First-principles data

rock-salt SrO was studied in DFT (PBE) (remark: of the electrons alone, at long wavelengths), where its refractive index n equals 1.95 and its birefringence equals 0.000. As measured, it has a refractive index of 1.87 (rock-salt, at 589 nm).